Calculated properties

Pt2Ni5 in C2/m, (001) surface, 17.0 Å film; HSE06 (remark: doubtful); workfunction 4.1 eV
ScPt5Pd2 in I4/mmm, neutral Pt-on-Pd antisite, 32-atom cell, μi = μi(pure element); HSE06 (remark: doubtful: it includes the strain energy of another functional's geometry); energy of formation 0.0 eV
InGa4P5 in I-4m2, (100) surface, 5.9 Å film; r2SCAN; theoretical bandgap 0.5 eV
Sc3Pd2Zn3 in P-62m, (10-10) face, 17.9 Å thick layer; HSE06 (remark: doubtful: it includes the strain energy of another functional's geometry); E_surf 1.6 J/m2
Nb3V8Mo in P3m1, substitutional Ta on the Nb site (next to 4 Nb and 12 V), 1 out of 9; TM (remark: doubtful: it includes the strain energy of another functional's geometry); energy of substitution -0.2 eV
Ru2Co in P-3m1; LDA; net magnetization 0.2 Bohr magnetons per atom
MgBiO3 in R-3, (11-20) surface, 11.1 Å film; MS0 (remark: doubtful: it includes the strain energy of another functional's geometry); E_surf 0.9 J/m2
Sn2TiO4 in P4_2/mbc, substitutional As on the Ti site, 1 out of 4; PBEsol+U (remark: doubtful: the k-mesh, or the interpolation on it, may be too coarse); net spin magnetisation per cell 0.500 μ_B; maximum atom-resolved spin moment 0.394 μ_B
Zn4Se3Te in Pmm2, neutral H interstitial, 32-atom cell, from the pure elements; r²SCAN+D3(BJ); energy of formation 2.4 eV
PbFCl-type CeOCl, (100) face, 4.0 Å thick layer; PBEsol+U; net magnetization 0.3 Bohr magnetons per atom
Mg3Zn8Sn in P3m1, neutral interstitial H, supercell of 36 atoms; HSE06; density of states within about 0.4 eV of the Fermi energy 0.239 states/eV per atom
Ca3Ir4Ge4 in I-43m, neutral interstitial B, supercell of 33 atoms; PBEsol; density of states within about 0.4 eV of the Fermi energy 0.344 states/eV per atom
Sr2Pd3InGe4 in P-4m2, neutral Sr-site vacancy, 30-atom cell, μi = μi(pure element); r2SCAN; energy of formation 3.8 eV
CoTa2Se6 in C2/m; rev-vdW-DF2; V/N 22 Å3/atom
D024 TiPd3 in P63/mmc, Au substituting for Ti (site 2 of 2), 1 in 12; r2SCAN; lattice parameter a 5.526 Å; lattice parameter c 8.976 Å; avg. dopant–NN distance (12 neighbors) 2.821 Å; relative change in volume per atom 0.539 %
Zr3Sc5Pb8 in Cm; PET-OMAD-S (machine-learned potential); E_form -0.3 eV atom⁻¹
LaNi4Cu in P-6m2; r2SCAN; density of states within about 0.4 eV of the Fermi energy 0.767 states/eV per atom; degree of spin polarisation around EF -43.02 %; maximum atom-resolved spin moment 0.335 μ_B
K3Mn2O8 in R-3m, neutral Mn-site vacancy, 26-atom cell, μi = μi(pure element); r2SCAN (remark: doubtful); energy of formation 12.9 eV
HfTa2Nb3N6 in P-6m2; r²SCAN+SOC; density of states within about 0.4 eV of the Fermi energy 0.213 states/eV per atom
Ba2LaRuO6 in P-1, substitutional Ge on the O site (site 2 of 3), 1 out of 18; CAM-B3LYP (remark: not the ground state; doubtful); theoretical largest energy gap near the Fermi level 4.208 eV
V8N in P4_2/mnm, (100) face, 12.9 Å thick layer; r2SCAN; average nearest-neighbour interatomic distance 2.200 Å; slab thickness between the outermost nuclei 11.49 Å; shortest interatomic distance d_min 1.880 Å
Y4AsSe3 in Cmmm, I substituting for Se (site 1 of 2), 1 in 12; PBEsol; energy of substitution 2.1 eV
SrYCuSeTe2 in Cmcm, substitutional Hg on the Cu site, 1 out of 6; r²SCAN+rVV10; energy of substitution 1.4 eV
WRu2Zn in P4/mmm, (110) surface, 6.5 Å film; r²SCAN+D3(BJ)-ATM; theoretical bandgap 0.0 eV
Nb3CrAl2C2 in P3m1, (11-20) face, 6.1 Å thick layer; PBEsol; workfunction 3.7 eV
Sr2GaNbO6 in I4/m, (100) face, 8.3 Å thick layer; HSE06; electron affinity 2.4 eV
TaWMo4Al2 in R-3m; PET-MAD-S 1.6 (machine-learned potential); lowest zone-centre optic mode frequency (negative when imaginary) 90.15 cm⁻¹
MgY2HfO6 in P2_1/c; MS0; directionally averaged hole effective mass (harmonic mean) 1.246 m_e
Y3PSb2 in I4/mmm, (100) surface, 10.5 Å film; WC; workfunction 3.7 eV
Au7GaSn2Sb2 in I4/mmm, neutral Ga-on-Au antisite (10-fold site), 24-atom cell, μi = μi(pure element); PBEsol (remark: doubtful); energy of formation -0.1 eV
Co5Te6, (10-11) film, roughly 11 Å in thickness, outermost Te sites occupied by Se; PBEsol; density of states within about 0.2 eV of the Fermi energy 0.843 states/eV per atom
K4PtP2 in R-3m, neutral P-site vacancy, 28-atom cell, μi = μi(pure element); LDA (remark: doubtful: it includes the strain energy of another functional's geometry); energy of formation 2.2 eV